Calculated properties

Q: What does GGA-PBEsol give for tetragonal LiNiPtSb [P4/nmm]?
A: The mass density is 11.16 g/cm3 and the electronic DOS g(EF) is 0.55 per eV per atom.

Task: estimate the r²SCAN result for hexagonal CsHo₂Te₃ [P6₃/mmc].
Answer: mass density 6.66 g/cm3 and electronic DOS g(EF) 0.272 per eV per atom

Task: estimate the r²SCAN+rVV10 result for PH4Br [P4/nmm].
Answer: mass density 2.50 g/cm3, decomposition energy ΔEd (compound minus competing phases) -123 meV/atom and cohesive energy per atom 2.62 eV per atom
In experiments on it, the density is 2.37 g/cm³ (tetragonal, powder, X-ray density).

Task: estimate the r²SCAN+rVV10 result for trigonal Ta₂AgB₃ [P3̄m1].
Answer: mass density 12.26 g/cm3, decomposition energy ΔEd (compound minus competing phases) 164 meV/atom, cohesive energy per atom 6.98 eV per atom and electronic DOS g(EF) 0.36 per eV per atom

Task: estimate the r²SCAN result for monoclinic Sr₂PaP₃ [C2/m].
Answer: mass density 5.14 g/cm3, decomposition energy ΔEd (compound minus competing phases) 25 meV/atom and cohesive energy per atom 4.78 eV per atom

Task: estimate the r²SCAN result for monoclinic BiGaSb₂O₈ [C2/c].
Answer: mass density 7.58 g/cm3, decomposition energy ΔEd (compound minus competing phases) 4 meV/atom and cohesive energy per atom 4.40 eV per atom

Task: estimate the r²SCAN result for LiBO2 [Pna21].
Answer: mass density 2.88 g/cm3, decomposition energy ΔEd (compound minus competing phases) -27 meV/atom and cohesive energy per atom 5.93 eV per atom
Measurements on LiBO2 (phase not stated) find a density of 2.18 g/cm³ (298 K, monoclinic).

Task: estimate the optB86b-vdW result for trigonal (NH₄)₃Pb₃BiTe₄F₄ [P3m1].
Answer: mass density 5.27 g/cm3 and decomposition energy ΔEd (compound minus competing phases) 16 meV/atom

Q: What does r²SCAN+rVV10 give for rhombohedral ThMo₆Te₆Se₂ [R3̄]?
A: The mass density is 8.07 g/cm3, the decomposition energy ΔEd (compound minus competing phases) is 25 meV/atom and the cohesive energy per atom is 4.74 eV per atom.

Task: estimate the r²SCAN+rVV10 result for monoclinic Ca₂Ti₂SnO₈ [C2/m].
Answer: mass density 4.23 g/cm3, decomposition energy ΔEd (compound minus competing phases) 58 meV/atom and cohesive energy per atom 6.21 eV per atom

Q: What does r²SCAN+rVV10 give for triclinic Zn₄Al₁₂GeN₂O₂₇ [P1̄]?
A: The mass density is 4.12 g/cm3 and the cohesive energy per atom is 5.69 eV per atom.

Q: What does r²SCAN give for tetragonal Sr₄Al₆WO₁₆ [I4̄]?
A: The mass density is 3.71 g/cm3, the decomposition energy ΔEd (compound minus competing phases) is 13 meV/atom and the cohesive energy per atom is 6.25 eV per atom.